Calculated properties

compound	space group	case	theory	average displacement of first-nearest-neighbor atoms away from the defect site [Å]	max. displacement of host atoms [Å]
Si5C3	Pm	neutral carbon vacancy (site 2 of 3), simulation box of 32 atoms	PBEsol	-0.161	1.031
LaPt4In	I-4m2	neutral La vacancy, under +1% of biaxial strain in the (001) plane, 24-atom cell	PBEsol	-0.176	0.752
Ga2Al2N2AsP	P2	neutral antisite gallium on the phosphorus sublattice, simulation box of 32 atoms	r2SCAN	0.133	0.391
Ta2NbN3	Pmm2	neutral N vacancy (site 2 of 4), 24-atom cell	PBEsol	-0.024	0.095
ZnSiO3 (zinc metasilicate)	R32	neutral oxygen vacancy (4-fold site), simulation box of 40 atoms	PBEsol	-0.224	0.616
MgSiO3	R32	neutral Mg-on-Si antisite, 40-atom cell	PBE	0.187	0.236
SnGe3TeSe3	Pm	neutral germanium vacancy (next to 2 Se and 1 Te), simulation box of 32 atoms	rVV10	0.076	0.308
Mo3ReS8	Pmm2	neutral sulfur vacancy (site 2 of 4), simulation box of 24 atoms	PBE+D3(BJ)	0.050	0.151
Sc2GaN3	P-3m1	neutral nitrogen vacancy (next to 3 Ga and 3 Sc), simulation box of 24 atoms	PBE	0.045	0.057
W2ReO9	Cmmm	neutral O vacancy (site 3 of 4), 24-atom cell	PBEsol	0.082	0.196
In3As2Sb	P3m1	neutral antisite antimony on the indium sublattice (next to 4 As), simulation box of 24 atoms	r2SCAN	0.073	0.117
In3Ga3PAs5	R3	neutral antisite arsenic on the gallium sublattice, simulation box of 24 atoms	PBEsol	0.113	0.153